DFT results

initially bare Si(111), with adatoms and rest atoms (2×2), after adsorbing 7.8 Cl per nm², removal of one surface atom as SiCl2(g), 1.53 nm² cell
functional: rev-vdW-DF2//r²SCAN+rVV10
remark: not checked against measurements; a rebuilt layer, which a real surface needn't reach; an upper bound
removal energy (at the easiest site found, with any ligands taken from the surface): 3.10 eV

α-quartz SiO2(10-10) with 7.6 vicinal silanols per nm², after adsorbing 6.1 HCl per nm², removal of one surface atom as SiCl4(g), lateral cell area of 1.31 nm²
functional: rev-vdW-DF2//r²SCAN+rVV10
remark: not checked against measurements; an upper bound
removal energy (at the easiest site found, with any ligands taken from the surface): 4.62 eV